Computed values

[DD-PBE0 on HSE06 geometries] AlN, oxygen-vacancy pair (O_N–V_Al), charge +1, spin 3/2, about Cs symmetry, nucleus: Al with 4 N at 1.87 to 1.89 Å, 1.89 Å from the atom with the most spin (remark: a state with opposed spins is lower; the ground state is unsure; the isotropic part lacks core polarization): ²⁷Al Fermi contact coupling A_iso = -9.63 MHz, ²⁷Al anisotropic hyperfine constant b (A∥ = a + 2b) = 0.36 MHz
[r2SCAN on HSE06 geometries] sapphire (Al2O3), germanium substitutional on aluminum (Ge_Al), charge -2, spin 1/2, about C3 symmetry, nucleus: Al with 6 O at 1.84 to 2.00 Å, 4.52 Å from the atom with the most spin, mean of 3 alike (remark: this charge is never the stable one; the isotropic part lacks core polarization): ²⁷Al Fermi contact coupling A_iso = 6.74 MHz, ²⁷Al anisotropic hyperfine constant b (A∥ = a + 2b) = 0.59 MHz